| formula | system | theory | shortest distance from the molecule's H to the surface's Si [Å] | elongation of the molecule's most stretched Ru-C bond on adsorption [%] | net Bader charge of the adsorbed molecule [e] |
|---|---|---|---|---|---|
| α-cristobalite SiO2(101) with 4.9 Si-H per nm² | (1-ethyl-1,4-cyclohexadiene)(ethylbenzene)ruthenium adsorbed, 1.63 nm² cell | r2SCAN+rVV10 | 2.95 | 3 | 0.00 |